Computed values

crystal & symmetry & theory & result \\
\hline
KNa(IO3)2 & P21 & r²SCAN & static dielectric constant 9 \\
intermetallic La$_{4}$Pb$_{3}$ & I$\bar{4}$3d & PBEsol, Reuss's bound at 300 K & Reuss bulk modulus at 300 K by PBEsol 46.9 GPa \\
Ti$_{3}$O$_{3}$N$_{2}$F$_{4}$ & Amm2 & r²SCAN & density 2.91 g/cm³; energy above competing phases 157 meV/atom; cohesive energy 5.78 eV/atom; states at Fermi level 0.16 per eV per atom \\
V2ZnC & P63/mmc & phonons alone in r2SCAN, at 300 K & mean free path of electrons at 300 K in r2SCAN 5.7 nm \\